r²SCAN run on PtPdTi4 (P4/mmm, no. 123) finished: mean atoms-in-molecules (AIM) basin volume for Ti = 12.4 Å^3, mean atoms-in-molecules (AIM) basin volume for Pd = 21.7 Å^3, mean atoms-in-molecules (AIM) basin volume for Pt = 23.0 Å^3
r²SCAN+rVV10 run on KAcCu2Sb2 (P-3m1) finished: computed band gap Eg = 0.00 eV
r²SCAN run on Sr2NiGa7 (P-4m2) finished: magnitude of CQ(Ni) = 3.39 MHz, highest nuclear quadrupole resonance frequency of nickel = 1.70 MHz
r²SCAN run on In3PdY (Pnma, no. 62) finished: enthalpy of formation = -0.60 eV per atom